{"compound": "CdBe3Se4", "space_group": "R3m", "method": "mBJ", "calculated excess of the least direct gap over the band gap in mBJ [eV]": 0.00}